First-principles data

the gas-phase dissociation SrCl → Sr + Cl was studied in PBE0-D3(BJ)//ωB97X-D3(BJ) (remark: not checked against measurements), where its D_0 equals 4.35 eV. the dissociation of adsorbed CHCHCHCHCHO into adsorbed CHCHCHCHCO and H on Rh(111) was studied in rev-vdW-DF2, where its transition-state C–H bond length for the bond being broken equals 1.49 angstrom, its modulus of the imaginary harmonic frequency of the transition structure on a rigid slab equals 657 1/cm, its net Bader charge on the adsorbate in the activated complex equals -0.61 e and its zero-point energy correction to the forward activation energy equals -0.15 eV. Within HSE06 on r2SCAN geometries (VASP), one Ge atom replacing C at a (6,2) stacking fault (double Shockley type) on the (0001) plane of hexagonal CSi in P6₃mc (4H stacking, Zhdanov numbers ordered toward the Si-polar face, net charge 0, vs. its bulk k site) (remark: not checked against measurements) is found to have a site energy ΔE in a cubic stacking environment, 0.9 Å from the centre of the planar defect towards the cation-terminated face of 0.020 eV, an E_site (cubic stacking, 1.6 Å from the fault midplane toward the anion face) of 0.020 eV and an E_site (cubic stacking, 4.1 Å from the fault midplane toward the anion face) of 0.010 eV. Within ωB97X-D3(BJ), gaseous Ru(CO)4(PF3)⁻ (doublet, anion of: tetracarbonyl(trifluorophosphine)ruthenium) is found to have a zero-point energy correction of 1.122 eV. Within r²SCAN, a Ga atom (bonded to 5 O at 1.90 to 1.98 Å) in amorphous In-Ga mixed oxide with a molar In-to-Ga ratio of 1:5 (defect-free, melt-quenched sample 2) (remark: such values missed their lab check; a learned potential made the glass) is found to have a NQCC C_Q for Ga-71 of 22.8 MHz and an EFG asymmetry parameter η of 0.55. Within r2SCAN+rVV10, monoclinic (P21/c) ZrO2 with Ga on 3.12% of the cation sites and F on 1.56% of the anion sites (stress-free, one quasi-random Zr31GaO63F cell) is found to have an average AIM (Bader) charge of Ga of 2.03 e, an average AIM (Bader) charge of Zr of 2.68 e, an average AIM (Bader) charge of O of -1.34 e and an average AIM (Bader) charge of F of -0.80 e. A Ga atom (bonded to 4 O; 3.72 Å from the defect) at an O vacancy (charge +2; the missing O was bonded to 3 In and 1 Zn; nearest metals In at 2.4 Å, In at 2.4 Å, In at 2.5 Å, Zn at 2.5 Å and Zn at 3.2 Å) in a-In–Ga–Zn–O with cation ratio In:Ga:Zn = 4:1:1 was studied in LAK on r2SCAN geometries (remark: such values missed their lab check; a learned potential made the glass), where its NQCC C_Q for Ga-71 equals -19.5 MHz. three-reactant thermal ALD of molybdenum on the Mo(110) facet, with a Mo(CH₂CHCH₂)₄ dose, then an O₃ dose, then a H₂ dose (doses: 10 Pa for 2 s then 100 Pa for 10 s then 100 Pa for 10 s, with 5 s purges) was studied in a mean-field microkinetic model on rev-vdW-DF2 (worse than guessing on published processes) (remark: this model missed its lab check; the precursor already loosens a ligand as it lands; the model has no sink for the precursor's carbon, so any that stays limits growth; no sign that the precursor is stable; saturation is unsure, as dense layers rebuild the surface; rests on which adsorbates are assumed to crowd each other; the precursor may go on decomposing, so the real window may end far lower; the film may be impure), where its upper edge of the ALD window within the scanned range of 50 to 400 °C equals 400 °C.